We ran ωB97M-V//r²SCAN+rVV10 on the reaction O-H* + O-GeF3* → (O)2GeF2* + HF (later ligand exchange; following O-H* + GeF4 → O-GeF3* + HF; the grafted Ge is bonded to one O and one OH of the surface) on amorphous SiO2 with 4.1 OH per nm² (1.45 nm² cell) (remark: r2SCAN+rVV10 missed its lab check on barriers; one patch of a glass that a learned potential made) and found that its activation barrier is 1.04 eV and its reverse barrier (from the adsorbed products) is 0.62 eV.

When the reaction SiCl4(g) → SiCl3* + Cl* (dissociative adsorption) at the two atoms of one dimer (bare Ge and bare Ge) on otherwise Cl-covered Ge(001)-2×1 (2.56 nm² cell) is calculated with r²SCAN+rVV10 (remark: this method missed its lab check on barriers), the activation barrier (from the adsorbed state) is 0.88 eV, the transition-state energy (relative to the separated reactants) is 0.26 eV, the reverse barrier is 1.59 eV and the overall barrier (largest rise from any state to a later one) is 0.88 eV.